At the AM05 level, neutral antisite rhodium on the indium sublattice in trigonal Sn2In3RhSc3 (P31m) (27-atom cell) shows a mean density of states in a window of roughly ±0.4 eV centred on EF of 0.457 states/eV per atom. At the HSE06 level, the neutral tellurium vacancy (site 3 of 3) in monoclinic AlAg2Te3 (Cc) (36-atom cell) shows a mean density of states in a window of roughly ±0.4 eV centred on EF of 0.360 states/eV per atom. According to r2SCAN+SOC, the neutral molybdenum vacancy (next to 7 Ge and 2 Si) in monoclinic Mo3TaSi2Ge6 (Pm) (24-atom cell) has a mean density of states in a window of roughly ±0.4 eV centred on EF of 0.301 states/eV per atom. According to HSE12s, platinum-site cadmium in cubic Cu3Pt (Pm-3m) (1 in 8) (remark: doubtful) has a mean density of states in a window of roughly ±0.4 eV centred on EF of 0.180 states/eV per atom.